First-principles data

Q: What does r2SCAN+rVV10 give for a (10-11)-oriented surface of Cs2 Mg1 O6 P2 (R-3m, no. 166)?
A: The surface formation energy is 0.7 J m-2.

Q: What does r2SCAN give for the (100) surface of ZnBeSiTe4 (I-4)?
A: The surface formation energy is 0.3 J m-2.

Q: What does r2SCAN give for a (10-11)-oriented surface of La3 N7 Th4 (R3, no. 146)?
A: The surface formation energy is 1.3 J m-2.

Q: What does r2SCAN give for a (331)-oriented surface of L21 Co<sub>2</sub>MnSi?
A: The surface formation energy is 2.6 J m-2.

Task: estimate the r2SCAN result for a (201)-oriented surface of Re1 Ti5 Zr3 (P1, no. 1).
Answer: surface formation energy 2.0 J m-2

Q: What does PBEsol give for the (10-13) surface of Sc4ZrP5 (P63/mmc)?
A: The surface formation energy is 1.6 J m-2.

Task: estimate the r2SCAN result for a (213)-oriented surface of Be2 Cl1 P1 (I-42d, no. 122) (remark: may be polar).
Answer: surface formation energy 0.6 J m-2

Task: estimate the r2SCAN result for a (150)-oriented surface of Mg1 N3 Zr2 (Immm, no. 71).
Answer: surface formation energy 1.8 J m-2

Q: What does r2SCAN+rVV10 give for a (122)-oriented surface of As3 In4 P1 (Pmm2, no. 25)?
A: The surface formation energy is 0.7 J m-2.

Q: What does r2SCAN give for a (001)-oriented surface of S3 Sc5 Si2 (C2/m, no. 12)?
A: The surface formation energy is 0.9 J m-2.

Task: estimate the r2SCAN result for a (311)-oriented surface of Ge3 P4 (P-43m, no. 215) (remark: may be polar).
Answer: surface formation energy 0.7 J m-2

Q: What does r2SCAN+rVV10 give for a (12-32)-oriented surface of Cd7 Ge39 K2 Sr6 (R3, no. 146) (remark: may be polar)?
A: The surface formation energy is 0.8 J m-2.

Task: estimate the r2SCAN result for the (010) surface of GdFeNi4 (Cmmm).
Answer: surface formation energy 2.1 J m-2

Task: estimate the r2SCAN+rVV10 result for a (0001)-oriented surface of In2 Te6 Y3 (R-3m, no. 166).
Answer: surface formation energy 0.1 J m-2

Q: What does r2SCAN give for a (10-11)-oriented surface of Al3 Ga1 O11 Pb1 Pt2 (P6<sub>3</sub>mc, no. 186) (remark: may be polar)?
A: The surface formation energy is 1.7 J m-2.

Task: estimate the PBEsol result for a (112)-oriented surface of B4 Be1 Cr3 Si1 (Imm2, no. 44) (no spin).
Answer: surface formation energy 2.3 J m-2

Q: What does r2SCAN give for a (001)-oriented surface of As2 Ge1 (P-42<sub>1</sub>m, no. 113)?
A: The surface formation energy is 0.1 J m-2.

Task: estimate the r2SCAN result for a (10-1)-oriented surface of As1 Cs2 Li1 O3 (P2<sub>1</sub>/m, no. 11).
Answer: surface formation energy 0.2 J m-2

Q: What does r2SCAN give for a (02-21)-oriented surface of Ba1 Fe3 Pt1 Sb12 (R-3, no. 148) (no spin) (remark: may be polar)?
A: The surface formation energy is 0.9 J m-2.

Task: estimate the r2SCAN result for a (001)-oriented surface of In1 Mg1 Rh1 (I4mm, no. 107).
Answer: surface formation energy 0.8 J m-2

Task: estimate the r2SCAN result for a (0001)-oriented surface of Mo1 Nb1 Zr7 (R3, no. 146).
Answer: surface formation energy 1.8 J m-2

Q: What does r2SCAN give for a (110)-oriented surface of K2 O3 Sn2 (I2<sub>1</sub>3, no. 199) (remark: may be polar)?
A: The surface formation energy is 0.6 J m-2.

Task: estimate the r2SCAN result for a (110)-oriented surface of Ir2 Sb2 Ta1 Y1 (I-42d, no. 122).
Answer: surface formation energy 1.7 J m-2

Q: What does r2SCAN give for a (110)-oriented surface of P1 S1 Sc2 (P4/mmm, no. 123)?
A: The surface formation energy is 0.7 J m-2.